Calculated properties

According to r²SCAN, an O atom (bonded to 1 In, 1 Ga and 1 Zn; 3.26 Å from the defect) at an O vacancy holding one H (charge +1; as H on metal; the missing O was bonded to 1 In and 2 Zn; nearest metals Zn at 1.8 Å, Zn at 1.9 Å, In at 2.8 Å, Zn at 2.8 Å and Zn at 3.3 Å) in amorphous phase of In-Ga-Zn-O with 1:1:2 cation stoichiometry (remark: such values missed their lab check; a learned potential made the glass; the sign means little, as η is near 1) has a quadrupole coupling C_Q of ¹⁷O of 3.22 MHz and a field-gradient asymmetry η of 1.

According to HSE06 on r2SCAN geometries, an O atom (bonded to 1 In and 3 Zn; 2.78 Å from the defect) at an O vacancy holding two H (charge 0; as two H on metals; the missing O was bonded to 1 In and 3 Zn; nearest metals Zn at 2.0 Å, Zn at 2.1 Å, In at 2.4 Å, Zn at 2.6 Å and Zn at 2.6 Å) in amorphous In-Zn oxide (In:Zn = 1:5) (remark: such values missed their lab check; a learned potential made the glass) has a quadrupole coupling C_Q of ¹⁷O of 3.25 MHz.

According to r2SCAN with semicore states, an O atom (bonded to 2 Ga and 2 Zn at 1.89 to 2.17 Å) in amorphous phase of In-Ga-Zn-O with 2:2:1 cation stoichiometry (defect-free, quenched sample 6) (remark: such values missed their lab check; a learned potential made the glass) has a quadrupole coupling C_Q of ¹⁷O of 4.23 MHz.

At the r²SCAN level, an O atom (bonded to 2 In, 1 Ga and 1 Zn; 2.77 Å from the defect) at an O vacancy holding one H (charge +1; as H on metal; the missing O was bonded to 1 In, 1 Ga and 2 Zn; nearest metals Ga at 1.8 Å, Zn at 2.0 Å, Zn at 2.4 Å, In at 2.6 Å and Zn at 3.5 Å) in amorphous phase of In-Ga-Zn-O with 2:1:3 cation stoichiometry (remark: such values missed their lab check; a learned potential made the glass) shows a quadrupole coupling C_Q of ¹⁷O of 2.61 MHz and a field-gradient asymmetry η of 0.23.

At the LAK on r2SCAN geometries level, an O atom (bonded to 2 Ga and 1 Zn at 1.86 to 2.06 Å) in a-GaZnO (Ga:Zn = 2:1) (defect-free, quenched sample 1) (remark: such values missed their lab check; a learned potential made the glass) shows a quadrupole coupling C_Q of ¹⁷O of 4.80 MHz.

At the r²SCAN level, an O atom (bonded to 1 Ga and 2 Zn; 3.36 Å from the defect) at interstitial H (charge -1; as a hydroxyl; nearest metals Ga at 2.5 Å, Zn at 2.7 Å, In at 3.0 Å, In at 3.2 Å and Zn at 3.6 Å) in amorphous InGaZnO4 (remark: such values missed their lab check; a learned potential made the glass; metals trap two of the electrons, and in HSE06 such forms are almost never as stable as charge +1; includes a lasting rearrangement of the glass) shows a quadrupole coupling C_Q of ¹⁷O of -2.95 MHz and a field-gradient asymmetry η of 0.26.

According to r²SCAN, an O atom (bonded to 2 In and 1 Ga; 3.88 Å from the defect) at interstitial H (charge -1; as a hydroxyl; nearest metals Ga at 2.3 Å, Ga at 2.4 Å, Ga at 2.5 Å, In at 2.5 Å and In at 2.8 Å) in amorphous phase of In-Ga-Zn-O with 2:3:1 cation stoichiometry (remark: such values missed their lab check; a learned potential made the glass; it may ionize in a larger cell; metals trap two of the electrons, and in HSE06 such forms are almost never as stable as charge +1) has a quadrupole coupling C_Q of ¹⁷O of 4.97 MHz and a field-gradient asymmetry η of 0.63.

According to LAK on r2SCAN geometries, an O atom (bonded to 1 In and 2 Ga; 2.95 Å from the defect) at an O vacancy holding one H (charge -1; as H on metal; the missing O was bonded to 3 Ga and 1 Zn; nearest metals Ga at 2.0 Å, Ga at 2.2 Å, Ga at 2.4 Å, Zn at 2.4 Å and Ga at 3.0 Å) in amorphous phase of In-Ga-Zn-O with 1:3:2 cation stoichiometry (remark: such values missed their lab check; a learned potential made the glass; it may ionize in a larger cell; metals trap two of the electrons, and in HSE06 such forms are almost never as stable as charge +1; includes a lasting rearrangement of the glass) has a quadrupole coupling C_Q of ¹⁷O of 5.25 MHz.

At the LAK on r2SCAN geometries level, an O atom (bonded to 3 In and 1 Ga; 1.78 Å from the defect) at an O vacancy (charge +2; the missing O was bonded to 2 In and 1 Ga; nearest metals In at 2.1 Å, Ga at 2.4 Å, In at 2.8 Å, In at 3.1 Å and In at 3.5 Å) in a-InGaO (In:Ga = 3:1) (remark: such values missed their lab check; a learned potential made the glass; includes a lasting rearrangement of the glass) shows a quadrupole coupling C_Q of ¹⁷O of -2.26 MHz.

According to r²SCAN, an O atom (bonded to 2 In and 2 Zn; 3.79 Å from the defect) at an O vacancy holding one H (charge -1; as H on metal; the missing O was bonded to 2 In and 1 Ga; nearest metals Ga at 1.5 Å, In at 1.7 Å, In at 2.3 Å, Ga at 3.8 Å and In at 3.9 Å) in amorphous In-Ga-Zn oxide (In:Ga:Zn = 2:1:1) (remark: such values missed their lab check; a learned potential made the glass; metals trap two of the electrons, and in HSE06 such forms are almost never as stable as charge +1) has a quadrupole coupling C_Q of ¹⁷O of 4.31 MHz and a field-gradient asymmetry η of 0.36.

At the r²SCAN level, an O atom (bonded to 1 In and 3 Zn at 2.00 to 2.08 Å) in amorphous In-Zn oxide (In:Zn = 1:1) (defect-free, quenched sample 4) (remark: such values missed their lab check; a learned potential made the glass) shows a quadrupole coupling C_Q of ¹⁷O of 3.49 MHz and a field-gradient asymmetry η of 0.39.

At the HSE06 on r2SCAN geometries level, an O atom (bonded to 2 In and 2 Zn at 2.08 to 2.13 Å) in amorphous In-Ga-Zn oxide (In:Ga:Zn = 3:1:1) (defect-free, quenched sample 4) (remark: such values missed their lab check; a learned potential made the glass) shows a quadrupole coupling C_Q of ¹⁷O of 4.45 MHz.